DFT results

Calculations on Mn2IrRh2PtAl2 (P-4m2) (P-4m2 order with 33% unlike pairs) with HSEsol (remark: doubtful: it includes the strain energy of another functional's geometry) yield an energy difference ΔE with respect to the P-4m2 arrangement having 100% dissimilar-atom pairs of 14.66 meV atom⁻¹.
Calculations on a freestanding sheet of Ge2Bi2S5 (lattice parameters set to Ge2Bi2Se5 values) with DFT (LDA) yield an ionization energy of 6.13 eV.
With rev-vdW-DF2, we obtain for TiRu4Ge3 (I4/mmm, no. 139) a computed band gap of 0.00 eV.
With DFT (r2SCAN), we obtain for ordered Sn0.75Si0.25 (Pmma, no. 51) a volume of 31.1 A^3/atom.
Calculations on Ti4ZrFe5 (P4/mmm) (at 6 GPa) with DFT-PBEsol yield an elastic stiffness constant C33 of 408.0 GPa, an elastic stiffness constant C44 of 70.46 GPa, a Poisson's ratio (Hill) of 0.317, a speed of sound (longitudinal, polycrystalline) of 6.874 km/s, a shear sound speed (polycrystalline) of 3.560 km/s and a θD from the mean sound velocity of 509.8 K.
Calculations on Sc6Zn6SnPb2 (C2/m, no. 12) (under an applied pressure of 9 GPa) with TM yield a near-Fermi-level density of states (DOS, window half-width ≈ 0.4 eV) of 0.694 states/eV per atom.
With SevenNet-l3i5+D3(BJ) (machine-learned potential), we obtain for CsTaSb2O8 (C2/m, no. 12) a bulk modulus K of 20 GPa.
Calculations on IrAg7 (Fm-3m) with hybrid DFT (HSE06) yield a near-Fermi-level density of states (DOS, window half-width ≈ 0.2 eV) of 0.315 states/eV per atom.
Calculations on Zr3ReAl3Si2 (P-62m, no. 189) with DFT (r2SCAN) yield a near-Fermi-level density of states (DOS, window half-width ≈ 0.2 eV) of 0.508 states/eV per atom.
With DFT-PBEsol, we obtain for GaAl2Bi3 (P3m1, no. 156) a minimum optical phonon frequency ω_min at the Γ point (imaginary modes negative) of 21.44 cm-1.
Calculations on C8H6IN (P-1) with HSE06+BSE yield a binding energy of the first direct exciton of 1.298 eV, a lowest bright exciton energy of 2.892 eV and a n(589 nm) with excitonic effects of 1.960.
Calculations on Ni2In-type SrF2 (P63/mmc) (at 12 GPa) with r2SCAN-L yield a median energy of optical excitations of 14.29 eV.
Measurements on SnO (P4/nmm) find a smallest direct gap of 2.27 eV. With RS-DDH, we obtain for SnO (stannous oxide) (Pmn2_1, no. 31) a computed lowest direct bandgap of 2.860 eV.
Calculations on Pt2NiCuAl6 (P3m1, no. 156) (lattice parameters set to Pt2NiAgAl6 values) with r2SCAN+rVV10 yield a near-Fermi-level density of states (DOS, window half-width ≈ 0.2 eV) of 0.192 states/eV per atom.
With vdW-DF-C09, we obtain for CrHf2Pd (Fm-3m, no. 225) (remark: doubtful: it includes the strain energy of another functional's geometry) a heat of formation of -0.22 eV atom⁻¹.
Calculations on RuCoAg2Al6 (P3m1, no. 156) with HSE12 yield a near-Fermi-level density of states (DOS, window half-width ≈ 0.2 eV) of 0.246 states/eV per atom.